Simulation summary

Q: What does ωB97X-D3(BJ) give for the gas-phase protolysis CoCl2 + HI → CoClI + HCl?
A: The reaction entropy at 298 K and 1 bar is 3.7 J/(mol K) and the zero-point contribution to the reaction enthalpy is 2.4 kJ/mol.

Task: estimate the ωB97X-D3(BJ) result for the gas-phase ligand exchange Al(CH3)2Cl + AlH(CH3)2 → AlH(CH3)Cl + Al(CH3)3.
Answer: reaction entropy at 298 K and 1 bar -5.6 J/(mol K) and zero-point contribution to the reaction enthalpy -0.2 kJ/mol

Q: What does ωB97X-D3(BJ) give for the gas-phase ligand exchange Pt(MeCp)(CH3)3 + BCl3 → Pt(MeCp)(CH3)2Cl + BCl2CH3?
A: The reaction entropy at 298 K and 1 bar is 6.1 J/(mol K) and the zero-point contribution to the reaction enthalpy is 1.2 kJ/mol.

Task: estimate the ωB97X-D3(BJ) result for the gas-phase reaction WF6 + SiH3OH → W(OSiH3)F5 + HF (second reactant: a molecular model of a lone silanol, in its smallest model; surface modeled: silica).
Answer: reaction entropy at 298 K and 1 bar 14.8 J/(mol K) and zero-point contribution to the reaction enthalpy -4.8 kJ/mol

Q: What does ωB97X-D3(BJ) give for the gas-phase ligand exchange AlF3 + TiCl4 → AlClF2 + TiCl3F?
A: The reaction entropy at 298 K and 1 bar is 22.3 J/(mol K) and the zero-point contribution to the reaction enthalpy is -0.1 kJ/mol.

Task: estimate the ωB97X-D3(BJ) result for the gas-phase silylation SiH2Cl2 + SiH2Cl2 → SiHCl2SiHCl2 + H2.
Answer: reaction entropy at 298 K and 1 bar -41.6 J/(mol K) and zero-point contribution to the reaction enthalpy -15.0 kJ/mol

Q: What does ωB97X-D3(BJ) give for the reaction of TiBr4 with H2O2 to form Ti(OOH)Br3 and HBr in the gas phase?
A: The reaction entropy at 298 K and 1 bar is 1.0 J/(mol K) and the zero-point contribution to the reaction enthalpy is -9.2 kJ/mol.

Task: estimate the ωB97X-D3(BJ) result for the bimolecular oxidative-addition reaction between PtCl2(CO)(g) and SiH2Cl2(g) producing Pt(SiH2Cl)Cl3(CO)(g) (remark: a species has a lower, rearranged form).
Answer: reaction entropy at 298 K and 1 bar -171.1 J/(mol K) and zero-point contribution to the reaction enthalpy 4.0 kJ/mol

Q: What does ωB97X-D3(BJ) give for the gas-phase silylation Nb((CH3)3CN)(N(CH3)2)3 + SiH4 → Nb((CH3)3CN)(N(CH3)2)2(SiH3) + HN(CH3)2?
A: The reaction entropy at 298 K and 1 bar is 59.2 J/(mol K) and the zero-point contribution to the reaction enthalpy is 10.4 kJ/mol.

Q: What does ωB97X-D3(BJ) give for the gas-phase oxidative addition RhCp(CO) + H2O → RhHCp(OH)(CO)?
A: The reaction entropy at 298 K and 1 bar is -151.6 J/(mol K) and the zero-point contribution to the reaction enthalpy is 6.5 kJ/mol.

Q: What does ωB97X-D3(BJ) give for the gas-phase reaction MoCl5 + SiH(OSiH3)3 → MoHCl4 + SiCl(OSiH3)3 (second reactant: a molecular model of a hydride; surface modeled: silica)?
A: The reaction entropy at 298 K and 1 bar is 32.5 J/(mol K) and the zero-point contribution to the reaction enthalpy is -2.4 kJ/mol.

Q: What does ωB97X-D3(BJ) give for the gas-phase ligand-exchange reaction Zn(C2H5)2 + Al(CH3)3 → Zn(C2H5)(CH3) + Al(C2H5)(CH3)2?
A: The reaction entropy at 298 K and 1 bar is 13.0 J/(mol K) and the zero-point contribution to the reaction enthalpy is 0.1 kJ/mol.

Task: estimate the ωB97X-D3(BJ) result for the gas-phase reaction Hf(CH3)2Cp2 + SiH3NHSiH3 → Hf(N(SiH3)2)(CH3)2Cp + CpH (second reactant: a molecular model of an imide bridge; surface modeled: silicon nitride).
Answer: reaction entropy at 298 K and 1 bar 22.4 J/(mol K) and zero-point contribution to the reaction enthalpy -8.3 kJ/mol

Q: What does ωB97X-D3(BJ) give for the bimolecular oxidative-addition reaction between RhCl(CO)2(g) and H2O(g) producing RhH(OH)Cl(CO)2(g)?
A: The reaction entropy at 298 K and 1 bar is -150.1 J/(mol K) and the zero-point contribution to the reaction enthalpy is 4.3 kJ/mol.

Q: What does ωB97X-D3(BJ) give for the gas-phase silylation Ta((CH3)3CN)(N(CH3)2)3 + Si2H6 → Ta((CH3)3CN)(N(CH3)2)2(SiH3) + SiH3N(CH3)2?
A: The reaction entropy at 298 K and 1 bar is 42.5 J/(mol K) and the zero-point contribution to the reaction enthalpy is 2.7 kJ/mol.

Q: What does ωB97X-D3(BJ) give for the gas-phase ligand-exchange reaction BF3 + AlCl3 → BClF2 + AlCl2F?
A: The reaction entropy at 298 K and 1 bar is 18.6 J/(mol K) and the zero-point contribution to the reaction enthalpy is -1.7 kJ/mol.